Calculated properties

Task: estimate the DFT (r2SCAN) result for NiRuF6 [P312].
Answer: volume 11.6 Å3/atom

Task: estimate the DFT (r2SCAN) result for Cu6MoO8 [Pm-3].
Answer: volume 10.8 Å3/atom